Simulation summary

LDA run on Sn2GeSeTe2 (space group P3m1), (11-20) surface, 4.3 Å film finished: calculated E_gap = 0.91 eV
r²SCAN run on delafossite InCuO2(11-20) surface, 8.4 Å film finished: calculated E_gap = 0.46 eV